At the GGA-PBEsol level, the Pt-Pd compound Pt3Pd4 in R3 shows a density of states within about 0.2 eV of the Fermi energy of 1.898 states/eV per atom, a polycrystalline shear modulus in the Voigt-Reuss-Hill approximation of 63.25 GPa, an E_Hill of 174.5 GPa, a C11 of 336.5 GPa, a C12 of 200.3 GPa and a C13 of 186.2 GPa. According to HLE17, In2S2Te in R3m has a density of states within about 0.2 eV of the Fermi energy of 0.245 states/eV per atom. According to HISS, the Ce-Ni compound CeNi in Cmcm (uniaxially strained by -0.5% along [010]) has a density of states within about 0.2 eV of the Fermi energy of 0.613 states/eV per atom and an average Fermi velocity of 3.313 10⁵ m/s. At the SCAN level, the Ti-Cu compound TiCu4 in I4/m shows a density of states within about 0.2 eV of the Fermi energy of 0.474 states/eV per atom. At the TM level, the Zr-V-Fe compound Zr2VFe3 in R-3m (ferromagnetic alignment) shows a density of states within about 0.2 eV of the Fermi energy of 0.897 states/eV per atom, a spin polarisation in the vicinity of the Fermi level of -23.55 % and a largest local magnetic moment (spin contribution) of 0.995 μB. At the HSE level, UPtP2 in P4/nmm shows a density of states within about 0.2 eV of the Fermi energy of 0.472 states/eV per atom, a spin polarisation in the vicinity of the Fermi level of 30.43 % and a largest local magnetic moment (spin contribution) of 1.721 μB. At the HSE level, magnesium mercury telluride (Mg4HgTe5) in R-3m (pressure: 1 GPa) shows a density of states within about 0.2 eV of the Fermi energy of 0.113 states/eV per atom. At the r²SCAN level, lanthanum indium germanide (La3In4Ge2) in C2/m (ε_biax = +1.5% in the (001) plane) shows a density of states within about 0.2 eV of the Fermi energy of 0.369 states/eV per atom, a strain energy per atom of 5.883 meV/atom and an average in-plane normal stress (+ tensile, − compressive) of 2.144 GPa. At the r²SCAN-L level, the Ir-Au compound IrAu5 in Cmmm shows a density of states within about 0.2 eV of the Fermi energy of 0.609 states/eV per atom. At the MS2 level, Sn2VSSe5 in P3m1 shows a density of states within about 0.2 eV of the Fermi energy of 0.311 states/eV per atom, a spin polarisation in the vicinity of the Fermi level of 65.21 % and a largest local magnetic moment (spin contribution) of 1.560 μB. At the LDA level, MnIr2Zn in Fm-3m (remark: not the ground state) shows a density of states within about 0.2 eV of the Fermi energy of 0.666 states/eV per atom, an average Fermi velocity of 2.744 10⁵ m/s, a spin polarisation in the vicinity of the Fermi level of 89.36 % and a largest local magnetic moment (spin contribution) of 2.798 μB. At the WC level, iron cobalt silicide (FeCoSi) in P3m1 shows a density of states within about 0.2 eV of the Fermi energy of 0.678 states/eV per atom, a spin polarisation in the vicinity of the Fermi level of -21.60 % and a largest local magnetic moment (spin contribution) of 2.564 μB. At the GGA-PBEsol level, L12 TaCo3 in Pm-3m (shear strain of +2.25% between the [001] and [110] directions) shows a density of states within about 0.2 eV of the Fermi energy of 0.996 states/eV per atom, an average Fermi velocity of 2.518 10⁵ m/s, a strain energy per atom of 3.474 meV/atom and a τ_shear of 4.264 GPa. According to optB88-vdW, potassium iridium sulfide (K4IrS4) in C2/m (remark: not the ground state) has a density of states within about 0.2 eV of the Fermi energy of 0.456 states/eV per atom, a spin polarisation in the vicinity of the Fermi level of -84.21 % and a largest local magnetic moment (spin contribution) of 1.331 μB. At the LDA+SOC level, the La-Pd-Ga-Al compound La2Pd4GaAl3 in P-4m2 (uniaxially strained by -2.4% along [001]) shows a density of states within about 0.2 eV of the Fermi energy of 0.609 states/eV per atom and an axial stress under uniaxial loading (tensile positive) of -1.355 GPa. At the GGA-PBEsol level, the Zr-Pd-Cu compound ZrPd2Cu in I4/mmm shows a density of states within about 0.2 eV of the Fermi energy of 0.386 states/eV per atom and an average Fermi velocity of 5.211 10⁵ m/s.